DFT results

W2C (space group P-31m), +2% biaxial strain in the (11-20) plane
functional: rSCAN
reflectance R at λ = 589 nm: 51.97 %
real part of the complex refractive index at 589 nm: 3.421
k at 589 nm: 2.991
real part of the complex refractive index at 193 nm: 2.236
k at 193 nm: 2.202

Ag2TiBr6 (space group R-3)
functional: rev-vdW-DF2
volume per atom: 26.8 Å³/atom

NiSeTe (space group P213), at 5 GPa
functional: PET-OMat-S (machine-learned potential)
volume per atom: 18.6 Å³/atom

ordered TiSe1.25S0.75 (space group Pm)
functional: r²SCAN+D3(BJ)
volume per atom: 21.2 Å³/atom

TaMo3Se8 (space group P-6m2), (0001) in-plane biaxial strain of +1.6%, no out-of-plane cell relaxation
functional: r²SCAN+D3(BJ)
mean density of states in a window of roughly ±0.4 eV centred on E_F: 0.193 states/eV per atom
strain energy: 7.152 meV per atom
mean in-plane stress σ_∥ (positive = tensile): 3.478 GPa

CdBe2HgTe4 (space group I-42m)
functional: mTASK
hole effective mass m_h* harmonically averaged over directions: 0.267 m0

Al4S4BrClI2 (space group P1)
functional: PBEsol+D3(BJ)
calculated energy gap: 1.66 eV

C12H12N2S2 (space group P-1), at p = 3 GPa
functional: rVV10
CBM effective mass: 1.15 m0

NbW2Al5 (space group P4/mmm)
functional: DFT-PBEsol
lowest zone-centre optic mode frequency (negative when imaginary): 86.57 1/cm
reflectance R at λ = 589 nm: 56.79 %
real part of the complex refractive index at 589 nm: 4.136
k at 589 nm: 3.451
real part of the complex refractive index at 193 nm: 2.039
k at 193 nm: 2.836

ordered Cd0.8Zn0.2S (space group R3m), (0001) in-plane biaxial strain of +2.4%, no out-of-plane cell relaxation
functional: DFT-r2SCAN
CBM effective mass: 0.15 m0

CoMn2TiO6 (space group R3)
functional: PET-OMat-S (machine-learned potential)
lowest zone-centre optic mode frequency (negative when imaginary): 134.1 1/cm

SnReSe4 (space group C2/m)
functional: DFT-r2SCAN
net spin moment: 0.42 μB per atom

Cs3RbIr2Cl2Br10 (space group Pmm2)
functional: DFT-r2SCAN
longest Cs bond length in the first coordination shell: 3.802 angstrom

S (space group P3_221)
functional: TASK
CBM effective mass: 0.93 m0

Be2CuAlTe4 (space group I-42m)
functional: DFT-PBEsol
remark: without LO-TO splitting
highest Γ-point phonon frequency: 473 1/cm

Zr2Ru3IrSi2Ge (space group Amm2)
functional: SCAN
mean density of states in a window of roughly ±0.2 eV centred on E_F: 0.448 states/eV per atom

MgScAl6 (space group P4/mmm), under biaxial strain of -0.5% in the (001) plane
functional: MS-B86bl
volume per atom: 17.5 Å³/atom

NbCrB2 (space group Amm2)
functional: DFT-PBEsol
mean density of states in a window of roughly ±0.2 eV centred on E_F: 0.527 states/eV per atom
average electron speed at the Fermi level: 3.751 10⁵ m/s

Zn4AlGaO7 (space group P63/mmc), -1.5% biaxial strain in the (0001) plane
functional: LC-ωPBE
calculated energy gap: 8.78 eV

InYO2 (space group Cccm)
functional: MACE-MPA-0 (machine-learned potential)
volume per atom: 14.8 Å³/atom

Te2I (space group C2/m)
functional: PBEsol+D3(BJ)
remark: doubtful: it includes the strain energy of another functional's geometry
ΔE_f: -0.17 eV per atom

CaTaNO2 (space group I4/mcm)
functional: DFT-PBEsol
volume per atom: 12.1 Å³/atom

ordered PbSe0.5S1.5 (space group Pmc2_1)
functional: SG4
remark: doubtful: it includes the strain energy of another functional's geometry
ΔE_f: -0.28 eV per atom

SrCd5 (space group F-43m)
functional: DFT (LDA)
ΔE_f: -0.16 eV per atom